Calculated properties

Calculations on Ag3Ga7 (space group C2/m) with r²SCAN yield a resistivity–mean free path product along the worst axis of 11.7 ×10⁻¹⁶ Ω m². With r²SCAN, we obtain for La11Pd4Zn9 (space group Cmmm) a resistivity–mean free path product along the worst axis of 47.5 ×10⁻¹⁶ Ω m².